DFT results

DFT-LDA gives ordered PbSe0.5S0.5 in P4/mmm, #123 an alloy formation enthalpy from the Fm-3m parent compounds PbSe and PbS of 12.34 meV per atom.